Calculations on the (010) surface of AuAsTe in Cm (6.0 Å film) with mBEEF (remark: doubtful: it includes the strain energy of another functional's geometry) yield a surface energy of 0.30 J/m2.